Calculated properties

[r²SCAN with half a core hole] low-density a-InGaZnO4 model with ρ = 5.24 g·cm⁻³, O atom (neighbours Ga at 1.87 Å (which has 4 O), Zn at 1.89 Å (4 O), In at 2.12 Å (5 O)), melt-quench model no. 1, without defects, 1 eV smearing, energy calibration from the experimental ZnO peak position (remark: such values missed their lab check; a learned potential made the glass): onset of the O K-edge absorption (where the cross-section reaches 0.25 Mb) = 531.79 eV, centroid of the O K-edge absorption (over 528 to 548 eV) = 538.96 eV, peak energy of the O K-edge absorption (1st of 3 peaks) = 533.7 eV, peak energy of the O K-edge absorption (2nd of 3 peaks) = 538.7 eV, peak energy of the O K-edge absorption (3rd of 3 peaks) = 545.5 eV